ωB97M-V//PBE0-D3(BJ) run on the gas-phase reaction SiH3(NEtMe) → SiH3(NHMe) + C2H4 (remark: not checked against measurements) finished: ΔrH(298 K) = 76.8 kJ mol⁻¹, Gibbs free energy of reaction at 298 K and 1 bar = 28 kJ mol⁻¹, Gibbs free energy of reaction at 500 K and 1 bar = -6 kJ mol⁻¹, Gibbs free energy of reaction at 700 K and 1 bar = -40 kJ mol⁻¹
rev-vdW-DF2//PBE0-D3(BJ) run on gas-phase reaction Nb(CH3O)5 → NbO(CH3O)4 + CH3 (remark: not checked against measurements) finished: heat of reaction, ΔH, at 298 K = 352.2 kJ mol⁻¹
PW6B95-D3(BJ)//ωB97X-D3(BJ) run on gas-phase reaction Ru(TMM)(CO)₂ + SiH₄ → RuH(SiH₃)(TMM)(CO)₂, tmm: trimethylenemethane (remark: the same calculation in ωB97M-V missed its lab check on transition metals' reaction enthalpies; a species has a lower, rearranged form; the bond is only partly broken in the product) finished: reaction enthalpy ΔH_r (298 K) = -91.9 kJ mol⁻¹
CCSD(T)//PBE0-D3(BJ) run on the gas-phase reaction W(OMe)6 + NH3 → W(NH2)(OMe)5 + MeOH (remark: not checked against measurements) finished: ΔrH(298 K) = 49.9 kJ mol⁻¹
ωB97M(2)//PBE0-D3(BJ) run on gas-phase reaction PH2(OSiMe3) → PH + SiMe3(OH) (remark: not checked against measurements) finished: ΔrH(298 K) = 219.0 kJ mol⁻¹
CCSD(T)//ωB97X-D3(BJ) run on vapor-phase conversion of TiF₄ and AlH(CH₃)₂ into TiHF₃ and Al(CH₃)₂F by exchange of ligands (remark: not checked against measurements) finished: reaction enthalpy ΔH_r (298 K) = -4.2 kJ mol⁻¹
r2SCAN-D4//ωB97X-D3(BJ) run on the gas-phase protolysis RhCl(CO)2 + HI → RhI(CO)2 + HCl (remark: the same calculation in ωB97M-V missed its lab check on transition metals' reaction enthalpies) finished: reaction enthalpy ΔH_r (298 K) = -27.6 kJ mol⁻¹
ωB97M-V//ωB97X-D3(BJ) run on abstraction reaction TaBr₅ + SiCl₃ → TaBr₄ + SiBrCl₃ in the gas phase (remark: this method missed its lab check on transition metals' reaction enthalpies; strong spin-orbit coupling is left out) finished: reaction enthalpy ΔH_r (298 K) = -133.9 kJ mol⁻¹, Δ_rG(100 °C, 1 bar) = -135.8 kJ mol⁻¹, Δ_rG(200 °C, 1 bar) = -135.9 kJ mol⁻¹, Δ_rG(300 °C, 1 bar) = -136.0 kJ mol⁻¹, Δ_rG(400 °C, 1 bar) = -136.0 kJ mol⁻¹
r2SCAN-D4//ωB97X-D3(BJ) run on gas-phase reaction HfCp2Cl2 + SiH(NH2)3 → HfHCp2Cl + SiCl(NH2)3, second reactant: a molecular model of a hydride on nitride; surface modeled: silicon nitride (remark: not checked against measurements) finished: reaction enthalpy ΔH_r (298 K) = 52.9 kJ mol⁻¹
ωB97M-V//PBE0-D3(BJ) run on gas-phase reaction Ga(NHtBu)3 → Ga(NH2)(NHtBu)2 + Me2C=CH2 (remark: not checked against measurements) finished: ΔrH(298 K) = 62.0 kJ mol⁻¹, Gibbs free energy of reaction at 298 K and 1 bar = 2 kJ mol⁻¹, Gibbs free energy of reaction at 500 K and 1 bar = -42 kJ mol⁻¹, Gibbs free energy of reaction at 700 K and 1 bar = -85 kJ mol⁻¹
PBE0-D3(BJ) run on gas-phase reaction Cu(hfac)2 + HF → CuF(hfac) + Hhfac, hfac: hexafluoroacetylacetonato (remark: not checked against measurements) finished: ΔrH(298 K) = 97.4 kJ mol⁻¹, ΔS_rxn at 298 K and 1 bar = 72 J/(mol K)
PBE0-D3(BJ) run on gas-phase reaction ZrCl3(NEtMe) → ZrCl3(NHMe) + C2H4 (remark: not checked against measurements) finished: ΔrH(298 K) = 103.0 kJ mol⁻¹, ΔS_rxn at 298 K and 1 bar = 167 J/(mol K)
optB88-vdW//PBE0-D3(BJ) run on the gas-phase reaction Ni(Me-amd)2 → Ni(Me-amd) + Me-amd, Me-amd: N,N'-dimethylacetamidinate (remark: not checked against measurements) finished: heat of reaction, ΔH, at 298 K = 373.1 kJ mol⁻¹
PBE0-D3(BJ)//ωB97X-D3(BJ) run on the gas-phase reaction SiCl3(CH2CH2CH3) + Si(O)(OSiH3)3 → SiCl3(CH2CH2CH2) + Si(OH)(OSiH3)3, second reactant: a molecular model of a non-bridging oxygen, which is an Si-O radical; surface modeled: silica (remark: not checked against measurements) finished: reaction enthalpy ΔH_r (298 K) = -83.7 kJ mol⁻¹
rev-vdW-DF2//PBE0-D3(BJ) run on gas-phase reaction Co(iPr-amd)2 → Co(iPr-amd)(CH3) + CH3CH(CH3)NCNCH(CH3)CH3, iPr-amd: N,N'-diisopropylacetamidinate (remark: not checked against measurements) finished: heat of reaction, ΔH, at 298 K = 220.2 kJ mol⁻¹
ωB97M-V//PBE0-D3(BJ) run on gas-phase reaction BH2(iPr) → BH + C3H8 (remark: not checked against measurements) finished: ΔrH(298 K) = 350.4 kJ mol⁻¹, Gibbs free energy of reaction at 298 K and 1 bar = 311 kJ mol⁻¹, Gibbs free energy of reaction at 500 K and 1 bar = 284 kJ mol⁻¹, Gibbs free energy of reaction at 700 K and 1 bar = 258 kJ mol⁻¹
PBE0-D3(BJ) run on gas-phase reaction AlHMe2 + H2O → AlHMe(OH) + CH4 (remark: not checked against measurements) finished: ΔrH(298 K) = -137.4 kJ mol⁻¹, ΔS_rxn at 298 K and 1 bar = -18 J/(mol K)
ωB97M-V//ωB97X-D3(BJ) run on gas-phase reaction Al(CH3)3 + SiH(OSiH3)3 → Al(Si(OSiH3)3)(CH3)2 + CH4, second reactant: a molecular model of a hydride; surface modeled: silica (remark: not checked against measurements; the new group bends back onto the metal, which a surface may not allow) finished: reaction enthalpy ΔH_r (298 K) = 13.7 kJ mol⁻¹, Δ_rG(100 °C, 1 bar) = 24.9 kJ mol⁻¹, Δ_rG(200 °C, 1 bar) = 27.9 kJ mol⁻¹, Δ_rG(300 °C, 1 bar) = 30.9 kJ mol⁻¹, Δ_rG(400 °C, 1 bar) = 33.9 kJ mol⁻¹
PBE0-D3(BJ)//ωB97X-D3(BJ) run on vapor-phase conversion of ScCl₃ and AlH₃ into ScHCl₂ and AlH₂Cl by exchange of ligands (remark: not checked against measurements) finished: reaction enthalpy ΔH_r (298 K) = 58.9 kJ mol⁻¹
ωB97M(2)//PBE0-D3(BJ) run on gas-phase reaction BMe2(NiPr2) → BHMe2 + iPrN=CMe2 (remark: not checked against measurements) finished: ΔrH(298 K) = 190.3 kJ mol⁻¹
rev-vdW-DF2//PBE0-D3(BJ) run on the gas-phase reaction Ru(CH2CHCHCH2)(PhEt) → Ru(PhEt) + CH2CHCHCH2, PhEt: ethylbenzene (remark: not checked against measurements) finished: heat of reaction, ΔH, at 298 K = 372.2 kJ mol⁻¹
ωB97M-V//ωB97X-D3(BJ) run on gas-phase reaction MoO2Br2 + Si(OH)(OSiH3)3 → MoO2(OSi(OSiH3)3)Br + HBr, second reactant: a molecular model of a lone silanol; surface modeled: silica (remark: not checked against measurements) finished: reaction enthalpy ΔH_r (298 K) = 0.8 kJ mol⁻¹, Δ_rG(100 °C, 1 bar) = 21.9 kJ mol⁻¹, Δ_rG(200 °C, 1 bar) = 27.9 kJ mol⁻¹, Δ_rG(300 °C, 1 bar) = 33.7 kJ mol⁻¹, Δ_rG(400 °C, 1 bar) = 39.6 kJ mol⁻¹
r2SCAN-D4//PBE0-D3(BJ) run on the gas-phase reaction Te(NiPr2)2 → Te(NHiPr)(NiPr2) + propene (remark: not checked against measurements) finished: ΔrH(298 K) = 61.3 kJ mol⁻¹
PBE0-D3(BJ) run on the gas-phase reaction Ir(hfac)(CO)2 + H2 → IrH(CO)2 + Hhfac, hfac: hexafluoroacetylacetonato (remark: not checked against measurements) finished: ΔrH(298 K) = 178.6 kJ mol⁻¹, ΔS_rxn at 298 K and 1 bar = 93 J/(mol K)